DFT results

r2SCAN+rVV10 gives B3 In2 N3 Sb2 Te6(0001) surface [P3] an E_surf of 0.1 J m⁻².
DFT-r2SCAN gives Ge3 Lu3 Sc2 [P6₃/mcm] a volumetric mass density of 8.02 g/cm3, a cohesive energy of the solid of 4.99 eV per atom and a N(E_F) of 0.514 per eV per atom.